Compound; Space group; Method; Remark; Energy of mixing from CdHg3Te4 and CdBe3Te4 in the I-42m structure [meV/atom]
Be1 Cd1 Hg2 Te4; I4̄2m; WC; doubtful: it includes the strain energy of another functional's geometry; 5.643